First-principles data

According to RPBE//rev-vdW-DF2, the reaction HCOOH* → COOH* + H* on Ir(111) precovered with 3.9 CO per nm² (1.03 nm² cell) (remark: the reactant is unbound in this method, so this means little) has an activation energy from the adsorbed reactant of 0.89 eV. According to RPBE//rev-vdW-DF2, *CH3CH2OH → *CH3CH2O + *H on CH2CHCH2*-precovered Rh(111), 3.0 CH2CHCH2* nm⁻² (slab area 1.01 × 10⁻¹⁴ cm² per cell) (remark: the reactant is unbound in this method, so this means little) has an activation energy from the adsorbed reactant of 1.01 eV. According to rev-vdW-DF2, the CH3NCH2CH(CH3)O* → CH3CHCH2NCH3* + O* step on the (101) face of Al/Cu-terminated θ-CuAl2 (remark: this method missed its lab check) has an activation energy from the adsorbed reactant of 0.90 eV. At the RPBE//rev-vdW-DF2 level, the elementary step AlH(CH3)2Cl* + * → AlH(CH3)2* + Cl* on Ni2Al3(10-11) with Al termination (remark: an earlier saddle may be higher) shows an activation energy from the adsorbed reactant of 0.18 eV. At the rev-vdW-DF2 level, the reaction Me-amd* → CH3NC(CH3)NCH2* + H* on Ru(10-15) precovered with 23.6 B per nm² (1.35 nm² cell, Me-amd: N,N'-dimethylacetamidinate) (remark: this method missed its lab check on clean surfaces' barriers; the surface itself rearranges; the layer rearranges into a higher form than its reference, and a lower one may exist; the barrier may be far too high, as the path may not begin at the reactant's lowest pose; the search may have missed a lower arrangement of the layer; the barrier may be too low, as DFT didn't follow the whole path) shows an activation energy from the adsorbed reactant of 1.28 eV. According to rev-vdW-DF2, the reaction MoO2(acac)2* → MoO(acac)2* + O* on Mo(321) precovered with 5.4 CO per nm² (1.67 nm² cell, acac: acetylacetonate) (remark: this method missed its lab check on clean surfaces' barriers; the surface itself rearranges; the layer rearranges into a higher form than its reference, and a lower one may exist) has an activation energy from the adsorbed reactant of 0.57 eV and a transition-state energy referenced to the vapor-phase reactant of -4.38 eV. At the optB88-vdW//rev-vdW-DF2 level, the reaction SiI4* → SiI3* + I* on Co/Si-terminated CoSi2(110) (remark: the same calculation in rev-vdW-DF2 missed its lab check) shows an activation energy from the adsorbed reactant of 0.05 eV and a transition-state energy referenced to the vapor-phase reactant of -1.26 eV. According to rev-vdW-DF2, the cleavage of C2H4* into CH2CH* and H* on Al/Cu-terminated η2-CuAl(001) (setting with b shortest and a longest) (remark: this method missed its lab check) has an activation energy from the adsorbed reactant of 1.34 eV and a transition-state energy referenced to the vapor-phase reactant of -0.04 eV.